Compound; Symmetry; Method; Result
CrSiAsO; Pmc21; HSE06 hybrid DFT; calculated band gap 0.26 eV
SrCdF4; I41/a; r2SCAN meta-GGA; mean electron effective mass 0.54 electron masses